First-principles data

| Formula | Case | Theory | Remark | Electronic energy change of the reaction, ΔE [eV] | ΔG_rxn (200 °C, each gas at 1 bar) [eV] | ΔG_rxn (300 °C, each gas at 1 bar) [eV] | ΔG_rxn (400 °C, each gas at 1 bar) [eV] |
|---|---|---|---|---|---|---|---|
| the reaction Ru(tmm)(CO)3(g) + 4 O3(g) → Ru(s) + 5 CO2(g) + 2 CO(g) + 3 H2O(g) | tmm: trimethylenemethane | r2SCAN+rVV10//rev-vdW-DF2 | this method missed its lab check, putting depositions too far uphill | -30.81 | -33.99 | -34.67 | -35.34 |